DFT results

Calculations on Ba2Ag4Sn3Ge in Amm2, orthorhombic with r2SCAN yield a density of states within about 0.4 eV of the Fermi level of 0.363 states/eV per atom, a shear modulus (Hill average) of 28.45 GPa, a Young's modulus (Hill average) of 73.10 GPa, an energy of mixing from BaAg2Sn2 and BaAg2Ge2 in the I4/mmm structure of -3.125 meV/atom, a Poisson's ratio (Hill average) of 0.285 and a longitudinal speed of sound in a polycrystal of 3.611 km/s.
With rVV10, we obtain for MgPt5P in P4/mmm, tetragonal a density of states within about 0.4 eV of the Fermi level of 0.415 states/eV per atom.
Calculations on a neutral indium-on-zinc antisite defect in Ca3Au4Zn2In2 in P-3m1, trigonal (33-atom cell) with r2SCAN+SOC yield a density of states within about 0.4 eV of the Fermi level of 0.465 states/eV per atom.
Calculations on a sheet of Ta2BSe2 with rVV10 yield a density of states within about 0.4 eV of the Fermi level of 0.342 states/eV per atom.
With OFR2, we obtain for Sr2RuGa in R3m, rhombohedral a density of states within about 0.4 eV of the Fermi level of 0.699 states/eV per atom.
With r2SCAN, we obtain for a tungsten atom occupying a titanium lattice site (8-fold site) in Mn5Si3-type pentatitanium trisilicide (1 in 20) a density of states within about 0.4 eV of the Fermi level of 0.648 states/eV per atom.
With HSE06, we obtain for a neutral platinum-on-molybdenum antisite defect in W2Mo2Ir3Pt in Pmm2, orthorhombic (32-atom cell) a density of states within about 0.4 eV of the Fermi level of 0.419 states/eV per atom.
With PBEsol, we obtain for Ca4Cd3Ag in Im-3m, cubic a density of states within about 0.4 eV of the Fermi level of 0.693 states/eV per atom, a shear modulus (Hill average) of 17.70 GPa, a Young's modulus (Hill average) of 45.86 GPa, a highest zone-centre vibration of the computed cell of 191.0 cm⁻¹, an energy of mixing from CaAg and CaCd in the Pm-3m structure of 12.64 meV/atom and a Poisson's ratio (Hill average) of 0.295.